First-principles data

lutetium monosilicide [Cmcm, orthorhombic], (101) top surface, current along [10-1], single crystal with fully diffuse surfaces
functional: r2SCAN + a Boltzmann size-effect model
remark: not checked against measurements; its bulk resistivity comes from a calculation that missed its lab check
295 K resistivity of a 5 nm-thick film: 67.1 μΩ-cm
295 K resistivity of a 10 nm-thick film: 50.6 μΩ-cm
295 K resistivity of a 20 nm-thick film: 41.6 μΩ-cm